Computed values

- titanium nitride (TiN) (#225), cleavage along a (100) plane doped with V at Ti sites, 2.79 V/nm² (1 per 4 in-plane primitive cells), charge-neutral cell, cleaved between planes 2.12 Å apart, Ti and N in the outermost layer of both faces: r2SCAN+rVV10 on r2SCAN geometries (remark: not checked against measurements) change in the rigid work of separation per V atom (from the pure crystal's) 0.07 eV, peak traction (in rigid separation, estimated at r2SCAN's peak opening) 34.3 GPa, relative change in the peak traction (from the pure crystal's, estimated at r2SCAN's peak opening) 1.0 %